Calculated properties

According to scalar-relativistic CCSD(T), an isolated neutral V–Bi atom pair (lowest-lying state found, unrestricted orbitals) (remark: less sure, as one determinant describes the pair poorly; unlike r2SCAN's) has a N_α − N_β at R = 1.4 Å of 2. At the scalar-relativistic r²SCAN level, an isolated neutral Pd–Os atom pair (lowest-lying state found, unrestricted orbitals) (remark: spin-contaminated, so the true ground state's may differ) shows a N_α − N_β at R = 0.45 Å of 2 and a N_α − N_β at R = 0.7 Å of 2. According to scalar-relativistic r²SCAN, an isolated neutral Al–Rb atom pair (lowest-lying state found, unrestricted orbitals) has a N_α − N_β at R = 0.5 Å of 0.00, a N_α − N_β at R = 0.6 Å of 4, a N_α − N_β at R = 0.9 Å of 2, a N_α − N_β at R = 1 Å of 2, a N_α − N_β at R = 1.1 Å of 2 and a N_α − N_β at R = 1.2 Å of 2. According to scalar-relativistic r²SCAN, an isolated pair of neutral Tc and La atoms (lowest electronic state found, spin-unrestricted) (remark: spin-contaminated, so the true ground state's may differ) has a N_α − N_β at R = 0.7 Å of 0.00 and a N_α − N_β at R = 0.9 Å of 0.00. At the scalar-relativistic r²SCAN level, an isolated pair of neutral Ti and Cr atoms (lowest electronic state found, spin-unrestricted) shows a N_α − N_β at R = 0.5 Å of 2, a N_α − N_β at R = 0.6 Å of 0.00, a N_α − N_β at R = 0.7 Å of 2, a N_α − N_β at R = 0.8 Å of 0.00, a N_α − N_β at R = 0.9 Å of 0.00 and a N_α − N_β at R = 1 Å of 0.00. According to scalar-relativistic r²SCAN, an isolated system of two neutral arsenic atoms (lowest-lying state found, unrestricted orbitals) has a N_α − N_β at R = 0.25 Å of 0.00, a N_α − N_β at R = 0.3 Å of 2, a N_α − N_β at R = 0.35 Å of 2, a N_α − N_β at R = 0.4 Å of 2, a N_α − N_β at R = 0.45 Å of 2 and a N_α − N_β at R = 0.5 Å of 2. According to scalar-relativistic r²SCAN, an isolated neutral Rh–In atom pair (lowest-lying state found, unrestricted orbitals) has a N_α − N_β at R = 0.4 Å of 4, a N_α − N_β at R = 0.45 Å of 4, a N_α − N_β at R = 0.5 Å of 6, a N_α − N_β at R = 0.6 Å of 0.00, a N_α − N_β at R = 0.7 Å of 0.00 and a N_α − N_β at R = 0.8 Å of 0.00. According to scalar-relativistic CCSD(T), an isolated neutral Ti–Ta atom pair (lowest-lying state found, unrestricted orbitals) (remark: less sure, as one determinant describes the pair poorly; unlike r2SCAN's) has a N_α − N_β at R = 1.8 Å of 1 and a N_α − N_β at R = 2 Å of 1. According to scalar-relativistic r²SCAN, an isolated neutral Co–Ta atom pair (lowest-lying state found, unrestricted orbitals) has a N_α − N_β at R = 0.3 Å of 4, a N_α − N_β at R = 0.35 Å of 4, a N_α − N_β at R = 0.4 Å of 4, a N_α − N_β at R = 0.45 Å of 4, a N_α − N_β at R = 0.5 Å of 4 and a N_α − N_β at R = 0.6 Å of 4. At the scalar-relativistic r²SCAN level, an isolated system of two neutral osmium atoms (lowest-lying state found, unrestricted orbitals) shows a N_α − N_β at R = 1 Å of 4, a N_α − N_β at R = 1.1 Å of 4, a N_α − N_β at R = 1.2 Å of 4, a N_α − N_β at R = 1.3 Å of 2, a N_α − N_β at R = 1.4 Å of 2 and a N_α − N_β at R = 1.5 Å of 2. According to scalar-relativistic r²SCAN, an isolated neutral Co–Tl atom pair (lowest-lying state found, unrestricted orbitals) has a N_α − N_β at R = 0.8 Å of 2, a N_α − N_β at R = 0.9 Å of 2, a N_α − N_β at R = 1 Å of 2, a N_α − N_β at R = 1.1 Å of 2, a N_α − N_β at R = 1.2 Å of 2 and a N_α − N_β at R = 1.3 Å of 0.00. According to scalar-relativistic r²SCAN, an isolated neutral B–Fe atom pair (lowest-lying state found, unrestricted orbitals) has a N_α − N_β at R = 1.4 Å of 3. According to scalar-relativistic r²SCAN, an isolated pair of neutral Y and Ru atoms (lowest electronic state found, spin-unrestricted) has a N_α − N_β at R = 0.8 Å of 1, a N_α − N_β at R = 0.9 Å of 1, a N_α − N_β at R = 1 Å of 1, a N_α − N_β at R = 1.1 Å of 1, a N_α − N_β at R = 1.2 Å of 1 and a N_α − N_β at R = 1.3 Å of 1. At the scalar-relativistic Hartree-Fock level, an isolated neutral Co–Cu atom pair (lowest-lying state found, unrestricted orbitals) (remark: unlike r2SCAN's) shows a N_α − N_β at R = 0.8 Å of 4, a N_α − N_β at R = 1.1 Å of 2, a N_α − N_β at R = 1.2 Å of 4, a N_α − N_β at R = 1.3 Å of 4, a N_α − N_β at R = 1.4 Å of 4 and a N_α − N_β at R = 1.5 Å of 4. According to scalar-relativistic r²SCAN, an isolated neutral Co–I atom pair (lowest-lying state found, unrestricted orbitals) has a N_α − N_β at R = 1.4 Å of 2, a N_α − N_β at R = 1.5 Å of 2, a N_α − N_β at R = 1.6 Å of 2, a N_α − N_β at R = 1.8 Å of 2, a N_α − N_β at R = 2 Å of 2 and a N_α − N_β at R = 2.2 Å of 2. At the scalar-relativistic Hartree-Fock level, an isolated pair of neutral Zn and Hg atoms (lowest electronic state found, spin-unrestricted) (remark: unlike r2SCAN's) shows a N_α − N_β at R = 1.4 Å of 2, a N_α − N_β at R = 1.5 Å of 2 and a N_α − N_β at R = 1.6 Å of 2. According to scalar-relativistic LDA, an isolated neutral Al–Ge atom pair (lowest-lying state found, unrestricted orbitals) (remark: unlike r2SCAN's) has a N_α − N_β at R = 0.2 Å of 1. According to scalar-relativistic r²SCAN, an isolated neutral P–V atom pair (lowest-lying state found, unrestricted orbitals) has a N_α − N_β at R = 0.15 Å of 0.00, a N_α − N_β at R = 0.2 Å of 0.00, a N_α − N_β at R = 0.25 Å of 0.00, a N_α − N_β at R = 0.3 Å of 2, a N_α − N_β at R = 0.35 Å of 0.00 and a N_α − N_β at R = 0.4 Å of 0.00. At the scalar-relativistic LDA level, an isolated neutral Rb–Ba atom pair (lowest-lying state found, unrestricted orbitals) (remark: unlike r2SCAN's) shows a N_α − N_β at R = 1.5 Å of 1. At the scalar-relativistic LDA level, an isolated pair of neutral B and As atoms (lowest electronic state found, spin-unrestricted) (remark: unlike r2SCAN's) shows a N_α − N_β at R = 1.6 Å of 0.00. At the scalar-relativistic r²SCAN level, an isolated pair of neutral Rb and Rh atoms (lowest electronic state found, spin-unrestricted) (remark: spin-contaminated, so the true ground state's may differ) shows a N_α − N_β at R = 0.4 Å of 0.00, a N_α − N_β at R = 0.6 Å of 0.00 and a N_α − N_β at R = 2.2 Å of 0.00. According to scalar-relativistic ωB97M-V, an isolated neutral Ne–Hf atom pair (lowest-lying state found, unrestricted orbitals) (remark: unlike r2SCAN's) has a N_α − N_β at R = 1.5 Å of 2 and a N_α − N_β at R = 1.6 Å of 2. According to scalar-relativistic CCSD(T), an isolated neutral Co–Te atom pair (lowest-lying state found, unrestricted orbitals) (remark: unlike r2SCAN's) has a N_α − N_β at R = 1.2 Å of 1 and a N_α − N_β at R = 1.4 Å of 1. According to scalar-relativistic r²SCAN, an isolated neutral Ag–Tl atom pair (lowest-lying state found, unrestricted orbitals) has a N_α − N_β at R = 0.4 Å of 0.00, a N_α − N_β at R = 0.45 Å of 0.00, a N_α − N_β at R = 0.5 Å of 2, a N_α − N_β at R = 0.6 Å of 2, a N_α − N_β at R = 0.7 Å of 2 and a N_α − N_β at R = 0.8 Å of 2. At the scalar-relativistic r²SCAN level, an isolated neutral Mg–Ti atom pair (lowest-lying state found, unrestricted orbitals) shows a N_α − N_β at R = 1 Å of 4, a N_α − N_β at R = 1.1 Å of 4, a N_α − N_β at R = 1.2 Å of 4, a N_α − N_β at R = 1.5 Å of 4, a N_α − N_β at R = 1.6 Å of 4 and a N_α − N_β at R = 2 Å of 4. At the scalar-relativistic LDA level, an isolated pair of neutral Sn and Lu atoms (lowest electronic state found, spin-unrestricted) (remark: unlike r2SCAN's) shows a N_α − N_β at R = 0.4 Å of 1 and a N_α − N_β at R = 2.6 Å of 1. According to scalar-relativistic Hartree-Fock, an isolated neutral Ni–Os atom pair (lowest-lying state found, unrestricted orbitals) (remark: unlike r2SCAN's) has a N_α − N_β at R = 2 Å of 6. At the scalar-relativistic r²SCAN level, an isolated neutral Ru–Tl atom pair (lowest-lying state found, unrestricted orbitals) shows a N_α − N_β at R = 1.6 Å of 1, a N_α − N_β at R = 1.8 Å of 3, a N_α − N_β at R = 2 Å of 3, a N_α − N_β at R = 2.2 Å of 3 and a N_α − N_β at R = 2.4 Å of 3. According to scalar-relativistic LDA, an isolated pair of neutral O and Kr atoms (lowest electronic state found, spin-unrestricted) (remark: unlike r2SCAN's) has a N_α − N_β at R = 0.5 Å of 0.00 and a N_α − N_β at R = 2 Å of 0.00. According to scalar-relativistic Hartree-Fock, an isolated neutral N–Bi atom pair (lowest-lying state found, unrestricted orbitals) (remark: unlike r2SCAN's) has a N_α − N_β at R = 0.4 Å of 0.00, a N_α − N_β at R = 0.45 Å of 0.00 and a N_α − N_β at R = 0.5 Å of 0.00. At the scalar-relativistic Hartree-Fock level, an isolated pair of neutral Ti and Zr atoms (lowest electronic state found, spin-unrestricted) (remark: unlike r2SCAN's) shows a N_α − N_β at R = 0.3 Å of 4, a N_α − N_β at R = 1.2 Å of 2, a N_α − N_β at R = 1.3 Å of 2, a N_α − N_β at R = 1.4 Å of 2, a N_α − N_β at R = 1.5 Å of 2 and a N_α − N_β at R = 1.6 Å of 2. At the scalar-relativistic r²SCAN level, an isolated pair of neutral Zn and Sb atoms (lowest electronic state found, spin-unrestricted) shows a N_α − N_β at R = 2.4 Å of 3 and a N_α − N_β at R = 2.6 Å of 3.